{"formula": "low-cristobalite SiO₂(101) (single-silanol coverage: 4.9 nm⁻²)", "case": "band of the Si-O stretch of O bonded to Hf and Si (mixed with the Hf-O stretch of O bonded to Hf and Si; one mode per cell) at the reacting site before the step O-HfCl3* + iPrOH → O-HfCl2(OiPr)* + HCl (earlier: HfCl4 binds at O-H and loses Cl as HCl), 1.6 nm² cell", "xc": "PBEsol", "remark": "such values missed their lab check in r2SCAN+rVV10", "harmonic wavenumber [cm-1]": 1009}